DFT results

product complex of the gas-phase protolysis NiCp2 + PH3 → Ni(PH2)Cp + CpH, S = 1; ωB97M-V//ωB97X-D3(BJ) (remark: not checked against measurements); enthalpy at 298 K relative to the separated reactants 78.9 kJ/mol
TiN [Fm-3m], square-microfaceted, densely packed step (type A) on the (111) surface, terminated by Ti atoms,, step one layer high on vicinal (113) (terraces 4.3 Å), unreconstructed, termination second lowest in PBEsol energy at midway chemical potentials, lowest-coordinated atom Ti with 3 neighbours, 0.33 more N atoms per period than bulk and terraces; GGA-PBEsol (remark: such dipoles came out smaller than the few measured ones); step dipole moment per period (positive if it lowers the work function) 0.518 D
HfC [Fm-3m], Zn migration by the vacancy mechanism, on Hf's site, paired with a vacancy of Hf; PBEsol on r2SCAN geometries (remark: not checked against measurements; activation energies built on it missed their lab check); migration barrier (in all three dimensions) 6.02 eV; top of the highest hop in which the guest moves (above the lowest guest-vacancy pair) 3.22 eV
α-cristobalite SiO2(101) with 4.9 single silanols per nm², gain peak (mostly the O-H stretch of weakly hydrogen-bonded OH bonded to Hf) in the infrared difference spectrum (after less before, reacting groups only, field normal to the surface, 20 cm-1 line width) of the step O-Hf(C5H5)(NMe2)(OH)* + H2O → O-Hf(C5H5)(OH)2* + HNMe2 (earlier: HfCp(NMe2)3 binds at O-H and loses NMe2 as HNMe2, then H2O replaces the grafted group's NMe2 with OH, releasing HNMe2), 1.6 nm² cell; r2SCAN+rVV10 (remark: not checked against measurements; the product may have lower forms); infrared intensity gained (per cell, as that of one line of the same height) 25 km/mol